With MACE-MPA-0 (machine-learned potential), we obtain for BiSb<sub>3</sub>Se<sub>2</sub>S<sub>4</sub> (Pm) (remark: doubtful: it includes the strain energy of another functional's geometry) an energy of mixing from BiSb3Se6 and BiSb3S6 in the Cm structure of -2.634 meV/atom.
With rev-vdW-DF2, we obtain for BiSb<sub>3</sub>Se<sub>5</sub>S (Pm) an energy of mixing from BiSb3Se6 and BiSb3S6 in the Cm structure of 6.827 meV/atom.